Mg4Ag3Au in Im-3m, neutral Mg-on-Au antisite, 64-atom cell by rev-vdW-DF2 → electronic density of states near the Fermi level (within about 0.4 eV) 0.288 states/eV per atom
CoNiSi4 in No. 70, neutral V_Co defect, simulation box of 24 atoms by PBE → electronic density of states near the Fermi level (within about 0.4 eV) 0.261 states/eV per atom